Ge3As4 [P63/m, #176] / PBE / mean atomic volume 27.8 Å³/atom